Computed values

According to r²SCAN, the (100) surface of Nb2C (space group Fd-3m) has a surface energy γ of 2.22 J/m2. According to r²SCAN, the (001) face of NaSrYWO6 (space group #4) has a surface energy γ of 0.99 J/m2. At the r²SCAN level, the (110) face of Ga35CrN36 (space group #8) shows a surface energy γ of 1.81 J/m2. According to r²SCAN, the (11-1) face of Sr4FeO6 (space group #15) has a surface energy γ of 0.85 J/m2.